DFT results

[DFT-r2SCAN] orthorhombic TiZr₄Mg₂ (space group Cmmm): theoretical density = 4.78 g/cc